Q: What does PBE0 give for Cu2AgTaS2Te2 [P2] (remark: doubtful: it includes the strain energy of another functional's geometry)?
A: The mixing energy relative to Cu3TaS2Te2 and Ag3TaS2Te2 in the Cmm2 structure is -7.194 meV atom⁻¹.